Calculated properties

crystal  space group  system  functional  remark  result
ScHf2ZrN4  P2/m  neutral Zr vacancy, 32-atom cell  MS0  -  average DOS within approximately ±0.4 eV of the Fermi level 0.224 states/eV per atom
L12 Fe3Pt  Pm-3m  Sn substituting for Fe, 1 in 24  vdW-DF2  doubtful: the cells may differ in a second way, such as a distortion that only some of them made, so their differences needn't come from the stated change  average DOS within approximately ±0.4 eV of the Fermi level 1.194 states/eV per atom; spin polarization P close to the Fermi level -32.94 %; total spin magnetic moment of the cell 61.13 Bohr magnetons; largest local spin magnetic moment μ_spin 2.701 Bohr magnetons
MoFe4Pt  F-43m  molybdenum-site manganese, 1 in 4  r2SCAN+rVV10  doubtful  average DOS within approximately ±0.4 eV of the Fermi level 0.711 states/eV per atom; spin polarization P close to the Fermi level -29.41 %; total spin magnetic moment of the cell 41.04 Bohr magnetons; largest local spin magnetic moment μ_spin 3.990 Bohr magnetons
Nb2Mo2WAl  Cm  -  rev-vdW-DF2  -  average DOS within approximately ±0.4 eV of the Fermi level 0.837 states/eV per atom